Calculated properties

## PtTiSi (P63mc)
HSE06 results
lowest zone-centre optic mode frequency (negative when imaginary): 93.44 1/cm

## ZnSi3 (P-6m2)
HSE06 results
calculated E_g: 0.00 eV